First-principles data

At the HSE06 hybrid DFT level, a neutral vacancy on the iron sublattice (V_Fe) in ClFeO₂Sr (C2/m) (30-atom host supercell) (remark: not the ground state) shows a computed largest gap near E_F of 1.474 eV, a computed highest occupied to lowest unoccupied eigenvalue gap of 1.474 eV, a total spin moment per cell of 22 μB and a highest spin moment of any atom of 3.990 μB.
At the DFT (PBEsol) level, the (110) surface of BaSr4Ca8 (C2/m) (5.2 Å film) shows a work function of 2.6 eV.
At the r2SCAN meta-GGA level, Nb₄Pt(110) (C2/m) (13.0-Å-thick slab) shows a density of electronic states g(E) within roughly 0.2 eV on either side of the Fermi level of 0.920 states/eV per atom.
At the v2-sregTM level, a neutral Ni vacancy (next to 3 Ge, 5 Ni, 3 Ru and 3 Si) in Ru2Ni5Ge2Si2 (P3m1) (33-atom cell) shows a density of electronic states g(E) within roughly 0.4 eV on either side of the Fermi level of 0.610 states/eV per atom.
According to SCAN, Hf2MoWO10 (Pm) has an average electron effective mass of 0.97 mₑ.
According to HSE06 hybrid DFT, AsGa₇InP₇ (Cm) has an a of 7.838 angstrom, a lattice parameter b of 15.69 angstrom and a lattice parameter c of 5.544 angstrom.
According to r2SCAN meta-GGA, Co2PtPd (P4/nmm) has a net magnetic moment μ of 1.2 Bohr magnetons per atom.
According to r²SCAN+D3(BJ), AsRh₂SiSr (I4mm) has a density of electronic states g(E) within roughly 0.2 eV on either side of the Fermi level of 0.511 states/eV per atom.
At the DFT (PBEsol) level, a neutral vacancy on the zinc sublattice (V_Zn) (site 2 of 6) in MgTe₇Zn₆ (R3m) (supercell size: 42 atoms, reference: pure elements) shows a formation energy E_f of 2.3 eV.
According to r2SCAN meta-GGA, RhTa₂Zr₂ (I4/mmm) has an E_f of -0.3 eV per atom.
According to MS1, a neutral vacancy on the technetium sublattice (V_Tc) in Cl₄Cs₂I₂Tc (I4/mmm) (36-atom host supercell) has a density of electronic states g(E) within roughly 0.4 eV on either side of the Fermi level of 0.624 states/eV per atom.
At the HSE06 hybrid DFT level, cadmium incorporated on the indium sublattice (Cd_In) (next to 2 Ga and 10 In) in GaIn₆ (C2/m) (1/24 substitution) shows a density of electronic states g(E) within roughly 0.4 eV on either side of the Fermi level of 0.350 states/eV per atom.
According to DD-RSH-CAM, a neutral V vacancy in HfV2WO10 (P4) (28-atom cell) has a computed largest gap near E_F of 2.575 eV, a computed highest occupied to lowest unoccupied eigenvalue gap of 0.160 eV, a total spin moment per cell of 1 μB and a highest spin moment of any atom of 0.235 μB.
At the DFT (PBEsol) level, BClN₂Zr (I4̄m2) (remark: without LO-TO splitting) shows a maximum zone-center phonon frequency (no LO-TO splitting) of 1641 cm⁻¹.
At the MACE-MPA-0 (machine-learned potential) level, Cu₄La₃Pt₂ (C2/m) shows an incompressibility of 74 GPa.
According to r2SCAN meta-GGA, AuK₅O₂Te (P4/mmm) has an average electron effective mass of 0.91 mₑ.
According to r2SCAN meta-GGA, CaRhSn₂(001) (Cmcm) (7.5-Å-thick slab) has a surface energy γ of 0.9 J/m^2.
At the vdW-DF3-opt1 level, carbon incorporated on the selenium sublattice (C_Se) in 1T-Se₂Ti (1/18 substitution) shows a density of electronic states g(E) within roughly 0.4 eV on either side of the Fermi level of 0.280 states/eV per atom.
According to PET-OMat-S (machine-learned potential), Co₄Ge₆Mn (I4̄2m) has a stiffness matrix element C44 of 66.89 GPa, an isotropic Poisson ratio (VRH) of 0.302, a polycrystalline longitudinal sound velocity of 5.555 km/s, a transverse elastic wave velocity in the polycrystal of 2.955 km/s and a Debye temperature derived from elastic moduli of 401.8 K.
At the mTASK level, C₃Si₂Ti (Imm2) (remark: doubtful) shows a hole effective mass (harmonic mean over directions) of 1.242 mₑ.
At the r2SCAN meta-GGA level, a neutral vacancy on the aluminum sublattice (V_Al) (next to 1 As and 3 P) in Al₃As₅In₄P₂ (Cm) (56-atom host supercell) shows an average outward movement of the atoms coordinating the defect site of -0.554 angstrom and a maximum displacement of a host atom from its unrelaxed position of 2.214 angstrom.
According to MACE-MPA-0 (machine-learned potential), Al₂Cu₅Si (I4/mmm) has a polycrystalline shear modulus in the Voigt-Reuss-Hill approximation of 42.22 GPa, a Hill-averaged Young's modulus of 114.2 GPa, a stiffness matrix element C11 of 200.5 GPa, a stiffness matrix element C12 of 79.98 GPa, a stiffness matrix element C13 of 114.4 GPa and a stiffness matrix element C33 of 147.9 GPa.
At the r2SCAN meta-GGA level, a (010) thin film of FTl (≈9 Å thick, Tl → In substitution at the outermost Tl sites) shows an ionisation energy of 5.8 eV.
According to PET-OMAD-S+D3(BJ) (machine-learned potential), a nanosheet of PdS₆Ti₂ (P1̄) (3-layer slab) has a cleavage energy E_cl of 0.8 J/m^2.